Calculated properties

crystal, space group, system, functional, lowest optical phonon at the zone centre (negative if imaginary) [cm⁻¹]
TeSe3, P4/mmm, "ε_[001] = -0.8%, uniaxial", PBEsol, 59.86
ordered Mg0.5Cd0.25Zn0.25Te, R3m, -, MACE-MPA-0 (machine-learned potential), 24.54
Al2NP, R3m, "+1.6% strain along the [1-100] axis, no transverse cell relaxation", PET-OMat-S (machine-learned potential), 149.7
ordered Sn0.2Si0.8C, P3m1, ε_biax = +1.6% in the (0001) plane, PET-OMAD-S (machine-learned potential), 99.27
rutile (titanium dioxide), -, -, PET-OMat-S (machine-learned potential), -118.7
GeSi5, Imm2, P = 6 GPa, PET-OMat-S (machine-learned potential), 112.2
w-BN, P63mc, -2.25% biaxial strain in the (0001) plane, PBE, 475.7
KMgAs, P4/nmm, -, PBEsol, 99.39
L12 AuPd3, -, -, PBEsol, 129.1
ordered Ba0.5Ca0.5HfO3, Amm2, -, MACE-MPA-0 (machine-learned potential), -85.26
MnFe2, Cmmm, -, MEAM (force field), 113.3
Ta3GeSi5, Cm, -, PET-OMat-S (machine-learned potential), 106.8
cesium aluminum hydride, I-4m2, -, MACE-MPA-0 (machine-learned potential), -199.0
wurtzite GaP, P63mc, -0.8% uniaxial strain along [0001], PBEsol, 71.87
RuCo3GeSi3, R3, -, PET-OMat-S (machine-learned potential), 144.1
In3PAsSb, P3m1, -, r2SCAN, 34.85